Calculated properties

periclase (magnesia), substitutional Li on the Mg site complexed with a missing O atom, charge +1, atom: Mg with 5 O at 1.96 to 2.07 Å, 2.3 Å from the defect by DFT (r2SCAN) => Bader charge of Mg (ground state) 1.65 e, change in the Bader charge of Mg (from the perfect crystal) -0.02 e
monoclinic P21/c ZrO2 (001) sandwiched between O-terminated IrO2(100) electrodes under short-circuit conditions, 8 cation planes thick, clamped to the polar phase's lattice, twofold axis a along the polar phase's long axis, rutile IrO2 strained to fit the film, single domain by spin-polarized r²SCAN+rVV10 on geometries relaxed without spin (remark: not checked against measurements; an electrode reconstructed; an electrode reconstructed in the reference capacitor; an interface reacted in the reference capacitor; the film didn't stay polar in the reference capacitor) => energy relative to the same capacitor with a film that started polar 44 meV per formula unit
Ru2Al3 in I4/mmm, Al vacancy diffusion, self-diffusion, rich limits set by the pure elements or spontaneous vacancies, ignoring other compounds by DFT (r2SCAN) (remark: this method missed its lab check; an upper bound; diffusion in real samples may be far faster) => activation energy of diffusion with equilibrium vacancies (Ru-rich) 2.90 eV, activation energy of diffusion with equilibrium vacancies (Al-rich) 4.18 eV
4H-SiC in P63mc, Ga on Si's site next to a vacancy of Si, on the hexagonal site of Si and the quasi-cubic site of Si, net spin 3 μB at charge -2 and 2 μB at charge -3 by DFT (r2SCAN) (remark: the spin is unsure; the pair isn't bound at some charges; such energies were too low in their lab check) => vertical photoionization energy (electron release from charge -3) 0.62 eV, vertical emission energy if radiative (hole capture at charge -3) 1.99 eV, vertical photoionization energy (hole release from charge -2) 2.56 eV
MoI4/Mo3Si(110) (Si-terminated, Si precoverage 17.7 nm⁻²), 1.35 nm² cell by optB88-vdW//rev-vdW-DF2 (remark: the same calculation in rev-vdW-DF2 missed its lab check on clean surfaces; the surface itself rearranges; it may split as it lands; the search may have missed a lower arrangement of the layer) => change in adsorption energy from the clean surface (positive if weaker) 0.68 eV
C in Fd-3m, Be on C's site, charge 0, spin 1, about Cs symmetry, nucleus: C with 3 C at 1.50 to 1.51 Å and 1 Be at 1.74 Å, with the most spin, mean of 2 alike by DD-PBE0 on HSE06 geometries => isotropic ¹³C hyperfine coupling a 34.0 MHz, axial ¹³C hyperfine coupling b (A∥ = a + 2b) 20.9 MHz, net spin on the atom (in its Voronoi cell) 0.339 electrons
low-density amorphous structure of InGaZnO4 at 4.75 grams per cubic centimetre, O atom (bonded to 2 In and 1 Ga; to 2 In, 1 Ga and 1 Zn without the defect; 3.18 Å from the defect) at an O vacancy holding two H (charge 0; as two H on metals; the missing O was bonded to 1 In and 3 Zn; nearest metals Zn at 1.8 Å, In at 1.9 Å, Zn at 2.0 Å, Zn at 3.2 Å and Zn at 3.2 Å) by DFT (r2SCAN) (remark: such values missed their lab check; a learned potential made the glass; includes a lasting rearrangement of the glass) => quadrupole coupling C_Q of ¹⁷O 4.91 MHz, field-gradient asymmetry η 0.30
reaction Ru(Me-amd)2(CO)2* → Ru(Me-amd)2(CO)* + CO* on Ru(0001) precovered with 15.7 Zn per nm², 1.59 nm² cell, Me-amd: N,N'-dimethylacetamidinate by harmonic transition-state theory on rev-vdW-DF2 (remark: this method missed its lab check on clean surfaces' barriers; may be too fast, as any rise to the separated fragments isn't counted) => log10 of the forward rate constant in s⁻¹ (200 °C) -2.4, log10 of the forward rate constant in s⁻¹ (300 °C) -0.2, log10 of the forward rate constant in s⁻¹ (400 °C) 1.3, log10 of the reaction probability per collision from the gas (300 °C) -14.3
amorphous Ga-Zn-O with Ga:Zn = 1:5, O atom (bonded to 2 Ga and 2 Zn; to 2 Ga and 1 Zn without the defect; 3.09 Å from the defect) at interstitial H (charge -1; as a hydroxyl; nearest metals Ga at 2.3 Å, Zn at 2.6 Å, Zn at 2.7 Å, Ga at 2.7 Å and Ga at 3.4 Å) by DFT (r2SCAN) (remark: not checked against measurements; a learned potential made the glass; metals trap two of the electrons, and in HSE06 such forms are almost never as stable as charge +1; without the cell's charged background, about 0.2 eV higher per unit of positive charge; with the core hole its sign may differ) => initial-state O 1s binding-energy shift (relative to its element's mean in the defect-free film) 0.58 eV, initial-state O 1s binding-energy shift (relative to the same atom without the defect) -0.05 eV
a-SiO2 with 2.1 OSi(CH3)3 and 2.1 OH per nm², one impact of a neutral 25 eV Ar atom, incident along the normal, on a line that passes 1.65 Å from H 1.5 Å above the top and 0.92 Å from O 1.2 Å below the top, slab at 0 K, depths below the host's highest atom, negative above it by r²SCAN molecular dynamics (remark: the total energy wasn't well conserved; one trajectory, not a mean; a learned potential made the glass) => kinetic energy of the projectile (at 1.2 fs) 25.02 eV, kinetic energy of the projectile (at 7.1 fs) 24.96 eV, kinetic energy of the projectile (at 13 fs) 24.68 eV, kinetic energy of the projectile (at 19 fs) 23.97 eV, kinetic energy of the projectile (at 25 fs) 23.18 eV, kinetic energy of the projectile (at 31.1 fs) 21.96 eV
SiH2CH3 adsorbed on Ru/Si-terminated CsCl-type RuSi(110) precovered with 7.2 Cl per nm², 0.97 nm² cell by RPBE//rev-vdW-DF2 (remark: the same calculation in rev-vdW-DF2 missed its lab check on clean surfaces; the surface itself rearranges) => formation energy (against CH4(g), SiH4(g) and H2(g)) 0.53 eV, change in adsorption energy from the clean surface (positive if weaker) 0.96 eV
hexagonal gallium(III) nitride, substitutional Mg on the Ga site complexed with substitutional Mn on the Ga site, charge 0, spin 3/2, about Cs symmetry, nucleus: Mg with 4 N at 2.02 to 2.12 Å, part of the defect, 3.18 Å from the atom with the most spin by hybrid DFT (HSE06) (remark: the isotropic part lacks core polarization) => principal ²⁵Mg hyperfine value (smallest in size) -0.64 MHz, principal ²⁵Mg hyperfine value (middle in size) -0.66 MHz, principal ²⁵Mg hyperfine value (largest in size) -1.09 MHz
amorphous Ga-Zn-O with Ga:Zn = 2:1, O atom (bonded to 3 Ga and 1 Zn; 2.90 Å from the defect) at an O vacancy holding two H (charge +2; as one H on metal and a hydroxyl; the missing O was bonded to 2 Ga and 1 Zn; nearest metals Ga at 1.7 Å, Zn at 2.0 Å, Ga at 2.5 Å, Zn at 2.9 Å and Ga at 3.1 Å) by DFT (r2SCAN) (remark: such values missed their lab check; a learned potential made the glass; includes a lasting rearrangement of the glass) => quadrupole coupling C_Q of ¹⁷O -3.62 MHz, field-gradient asymmetry η 0.75
ferroelectric Pca2_1 Hf0.5Zr0.5O2(111) film sandwiched between Ru(0001) electrodes under short-circuit conditions, 6 cation planes thick, ordered alloy, hcp Ru strained to fit the film, abrupt single-domain model, polarization counted from cubic fluorite, with W in place of the metal of the electrode's first plane at its top interface, polarized toward the top interface by r²SCAN+rVV10 (remark: not checked against measurements; the film became distorted at an interface) => out-of-plane electric field in the film (negative if it opposes the polarization) -3.4 MV/cm
gas-phase dissociation S(OH)(OtBu) → S(OtBu) + OH by PBE0-D3(BJ)//ωB97X-D3(BJ) (remark: not checked against measurements) => bond dissociation energy at 0 K 3.01 eV
amorphous InGaZnO_x (In/Ga/Zn molar ratio 1/4/1), Ga atom (with a share of the trapped electrons; neighbours O at 1.95, 2.01, 2.03 and 2.07 Å; nearest metal Ga at 2.54 Å; 1.68 Å from the defect) at an O vacancy (charge 0; the missing O was bonded to 2 Ga; nearest metals Ga at 1.7 Å, Ga at 1.7 Å, Zn at 2.7 Å, Ga at 2.9 Å and Zn at 3.1 Å) by LAK on r²SCAN geometries (remark: such values missed their lab check; a learned potential made the glass) => quadrupole coupling C_Q of ⁷¹Ga -13.0 MHz, field-gradient asymmetry η 0.35
rhombohedral molybdenum disulphide, substitutional Pb on the Mo site by r²SCAN+rVV10 with HSE06 band edges (remark: such peaks were too low in GaN) => emission peak if radiative (hole capture at charge -2) 0.86 eV
Ga2O3 with an amorphous structure, Ga atom (neighbours O at 1.85, 1.89, 1.90, 1.91 and 2.12 Å; nearest metal Ga at 2.85 Å; 4.37 Å from the defect) at an O vacancy holding one H (charge 0; as H on metal; the missing O was bonded to 3 Ga; nearest metals Ga at 1.5 Å, Ga at 1.7 Å, Ga at 2.7 Å, Ga at 2.8 Å and Ga at 3.4 Å) by DFT (r2SCAN) (remark: a learned potential made the glass; this form is never the stable one in HSE06) => net s spin on the atom (in its PAW sphere) 0.003 electrons, net p spin on the atom (in its PAW sphere) 0.004 electrons, net d spin on the atom (in its PAW sphere) 0.001 electrons
molybdenum monoboride in I4_1/amd by LAK (remark: not checked against measurements) => ballistic conductance per area (across the (001) plane) 0.582 ×10¹⁵ S/m², ballistic conductance per area (across the (100) plane) 0.784 ×10¹⁵ S/m², ballistic conductance per area (across the (110) plane) 0.765 ×10¹⁵ S/m², ballistic conductance per area (across the (101) plane) 0.780 ×10¹⁵ S/m², ballistic conductance per area (across the (111) plane) 0.762 ×10¹⁵ S/m², ballistic conductance per area (mean over all planes) 0.722 ×10¹⁵ S/m²
reaction Sc(Me-amd)Cp2* → Sc(CH3NC(CH3)NCH2)Cp2* + H* on Al/Sc-terminated Al3Sc(111) precovered with 10.3 Sc per nm², 2.03 nm² cell, Me-amd: N,N'-dimethylacetamidinate by rev-vdW-DF2 (remark: this method missed its lab check on clean surfaces' barriers; further bonds break past the saddle) => energy of the transition state relative to the gas-phase reactant -4.02 eV
an extra Ba atom in amorphous La2O3, charge +2, mean over cells by DFT (r2SCAN) (remark: a learned potential made the glass) => Bader charge of Ba (at the start of migration) 1.53 e, net spin moment (at the start of migration) 0.0 μB, distance from Ba to its nearest atom (at the start of migration) 2.51 Å, strain energy of the glass (at the start of migration) 1.23 eV
amorphous-phase La2Si2O7, one H2 molecule by PBE0-D3(BJ) on r²SCAN+rVV10 geometries (remark: not checked against measurements; a learned potential made the glass; in some cells a lower path may be missing, or the barrier is only a lower bound for its path, or a structure isn't fully relaxed, or the top is approximate, as no saddle converged) => barrier to permeation (highest point of the easiest path through the glass, relative to the free gas, median over 5 cells) 0.88 eV, barrier to diffusion (highest point of the easiest path through the glass, relative to the lowest site, median over 5 cells) 1.02 eV
parallel-stacked bilayer BN sliding from the Ab Bc to the Ab Ca configuration, under a vertical pressure of 8 GPa, sites lettered from the bottom, anions in capitals by optB86b-vdW (remark: not checked against measurements) => peak interlayer shear stress 856 MPa
amorphous InGaZnO_x (In/Ga/Zn molar ratio 5/1/6), In atom (bonded to 6 O; 3.55 Å from the defect) at an O vacancy with one H 2.0 Å away (charge -1; as H on metal; the missing O was bonded to 1 In, 1 Ga and 1 Zn; the metals nearest to the vacant site are Zn at 1.6 Å, Ga at 1.7 Å, In at 2.3 Å, Zn at 3.4 Å and In at 3.4 Å) by DFT (r2SCAN) (remark: such values missed their lab check, which had only other elements; a learned potential made the glass; it may ionize in a larger cell; metals trap two of the electrons, and in HSE06 such forms are almost never as stable as charge +1) => quadrupole coupling C_Q of ¹¹⁵In -301 MHz, field-gradient asymmetry η 0.77
near-interfacial V_O in an amorphous Al2O3/SiO2 bilayer, both layers amorphous, 5.2 Å into the amorphous Al2O3 from interface 1 by HISS (remark: one site in one model; a metastable level in HSE06; includes a wider rearrangement of the stack; the carrier is trapped on other atoms nearby; the same calculation in HSE06 missed its lab check) => transition level above valence band of amorphous Al2O3 (+1/0) 4.86 eV
single H adatom on a bare TiO2 anatase (101) slab by transition-state theory on PBEsol with r²SCAN+rVV10's prefactor (remark: the same calculation in r2SCAN+rVV10 missed its lab check on barriers) => rate per path of hopping in the easiest direction (25 °C) 270000 s⁻¹, rate per path of hopping in the easiest direction (100 °C) 9e+06 s⁻¹, rate per path of hopping in the easiest direction (250 °C) 5e+08 s⁻¹, rate per path of hopping in the easiest direction (400 °C) 4.7e+09 s⁻¹
interfacial Si dangling bond (O₂Si back-bonds) at the Si(111)/SiO2 interface, 1.4 Å into the amorphous SiO2 from interface 1, total charge 0, reaction: Si• + HCl → Si-Cl + H by HISS (remark: one path at one site in one model; the released atom ends up bonded, not free; an end point may not be fully relaxed; more than one step, with one saddle converged; the path dips below its start; not checked against measurements) => forward barrier 0.35 eV
Ga-doped cubic ZnS (F-43m) with 1.56% of the Zn sites substituted (4.0×10²⁰ cm⁻³), periodic array of neutral dopants, at the undoped r2SCAN lattice, no spin-orbit coupling by LAK on r²SCAN geometries (remark: not checked against measurements) => shift of the valence band edge on doping (aligned at the host's cores) -0.006 eV, spectral weight kept by the valence band edge 100 %, share of the valence band edge on Ga 0.1 %, spin splitting of the valence band edge (minority minus majority) 0.006 eV
gas-phase protolytic ligand exchange between Ga(CH3)3 and CH3CH(CH3)OH forming Ga(CH3CH(CH3)O)(CH3)2 and CH4 by ωB97X-D3(BJ) => Ga-O distance (new bond in the first product) 1.80 Å, Ga-O Mayer bond order (new bond in the first product) 1.02, Hirshfeld charge on the Ga in the first product 0.55 e, H-C distance (new bond in the second product) 1.10 Å, H-C Mayer bond order (new bond in the second product) 1.00
bare (111)-oriented iridium surface, ordered monolayer of the phosphonic acid C6H7O3P (R-PO(OH)2 → RPO3H* + ½ H2, R = phenyl), 3.93 molecules per nm², 2 per cell by r²SCAN+rVV10 on rev-vdW-DF2 geometries (remark: not checked against measurements) => work function of the uncoated surface 5.65 eV
Sn on Zn's site near the interface of amorphous Al2O3 on amorphous InGaZn4O7, 1.4 Å into the amorphous InGaZn4O7 from interface 2, at a site bonded to 4 O by HISS (remark: one site in one model; a metastable level in HSE06; the same calculation in HSE06 missed its lab check) => transition level above valence band of amorphous InGaZn4O7 (+1/0) 2.26 eV
alpha-aluminum oxide, substitutional C on the O site complexed with substitutional Zn on the Al site, charge 0, spin 1/2, about C1 symmetry, nucleus: Al with 6 O at 1.83 to 1.98 Å, 2.89 Å from the atom with the most spin by r²SCAN on HSE06 geometries (remark: this charge is never the stable one) => net spin on the atom (in its Voronoi cell) 0.006 electrons